DFT (PBE) gives fluorite calcium fluoride(111) (9.4 Å thick film) a surface energy of 0.4 J/m2. As measured, the (111) surface of CaF2 (Fm-3m) has a surface energy of 0.45 J/m² (single crystal, (111) face, low temperature, cleavage).
DFT (PBEsol) gives the (11-20) surface of NaBiSSe (R3m) (6.1 Å film) an ionization energy of 4.7 eV.
MACE-MPA-0 (machine-learned potential) predicts that the (010) face of ScIn2Cu3O6 (scandium indium copper oxide) (C2/m) (4.9 Å thick film) has a surface energy of 0.9 J/m2.
DFT-LDA gives ordered In0.25Al0.75P (P3m1) a computed band gap of 1.4 eV.
r2SCAN+D3(BJ) predicts that an isolated sheet of ordered GaTe0.5Se0.5 (Cm) (1 ML) (remark: doubtful) has an electron affinity of 3.9 eV.
DFT (PBEsol) predicts that potassium hexafluorohafnate (C2/c) has a formation energy of -3.4 eV/atom.
HSE06 hybrid DFT gives chromium tantalate(110) (I4_1md) (9.3 Å thick film) an electron affinity of 4.5 eV.
PBEsol+D3(BJ) gives a neutral Zn vacancy (site 3 of 3) in CdZn5O6 (R3) (24-atom cell) (remark: doubtful: the moment doesn't fit the electron count, so bands are partly filled on this k-mesh) a net spin moment of the cell of 1.743 μB and a largest spin moment on one atom of 0.354 μB.
MACE-MPA-0 (machine-learned potential) gives Ta8B3C (P422) a volume of 14 Å³/atom.
PET-MAD-S 1.6 (machine-learned potential) gives In5P2As2Sb (I-4m2) a formation energy of -0.3 eV/atom.
revPBE predicts that fcc cobalt(001) (5.3 Å thick film) has a net magnetic moment of 1.8 μB/atom.
DFT (PBE) predicts that a Pb-for-Al substitution (Pb_{Al}) (next to 9 Al and 5 Ru) in intermetallic Ru2Al3 (I4/mmm) (sublattice concentration 1/15) has a density of states within about 0.4 eV of the Fermi level of 0.306 states/eV per atom.